Crystal  Symmetry  System  Theory  E$_{vac}$ − E$_F$ [eV]  experiment
BiSb3Te3  R-3m  (0001) surface  r²SCAN+rVV10  4.53  -
zirconium disilicide  Cmcm  (010) surface  DFT-r2SCAN  4.21  ZrSi2 (Cmcm): work function = 4.1 eV
Sb4 Te7  R$\bar{3}$m  (0001) surface  r²SCAN+D4  5.25  -
Al1 Cl3 Li1 Nb2 Se3 Te1  R3  (0001) surface  r²SCAN+rVV10  5.39  -
Fe1 Ir4  I4/m  (231) surface  DFT-r2SCAN  4.96  -
β-zirconium monosilicide  -  (101) surface  DFT-r2SCAN  4.13  -
S3 Sb3 Se1  P$\bar{1}$  (001) surface  r²SCAN+D4  4.83  -
Al1 Ru1 Tm2  P4/mmm  (102) surface  DFT-r2SCAN  3.39  -
Al1 Hf3 N2  P6$_3$/mmc  (10$\bar{1}$0) surface  DFT-r2SCAN  3.41  -
N3 Na1 Ta2  P6$_3$/mmc  (0001) surface  DFT-r2SCAN  2.41  -
Mg1 Pd1 Sn1  F$\bar{4}$3m  (100) surface  DFT-r2SCAN  4.09  -
Mo1 N3 Nb1  Cmcm  (131) surface  DFT-r2SCAN  4.71  -
Fe5Al2Ge  P4/nmm  (001) surface  DFT-r2SCAN  4.92  -
Fe3Sn4  C2/m  (20-1) surface  DFT-r2SCAN  4.29  -
In4 Pt2 Sc5  Pbam  (401) surface  DFT-r2SCAN  3.81  -
Al1 Fe1 Ru1 V1  P4/nmm  (113) surface, non-spin-polarized  DFT-r2SCAN  4.41  -
As2 Pd2 Sr1  P4/mmm  (102) surface  DFT-r2SCAN  3.93  -
Ti2Mo2GeC3  P63/mmc  (0001) surface  DFT-r2SCAN  5.02  -
YPt4Cu6Au2  Immm  (100) surface  DFT-r2SCAN  4.58  -
C1 Ge3 Y5  P6$_3$/mcm  (11$\bar{2}$2) surface  DFT-r2SCAN  3.45  -
MgCu2Si2  I4/mmm  (213) surface  DFT-r2SCAN  4.39  -
Ca1 Ga2 Rh3  P6/mmm  (11$\bar{2}$1) surface  DFT-r2SCAN  4.27  -
B1 Ir1 Mo1  Pnma  (101) surface  DFT-r2SCAN  4.89  -
Cu1 Li2 Pd2  I4/mmm  (001) surface  DFT-r2SCAN  2.80  -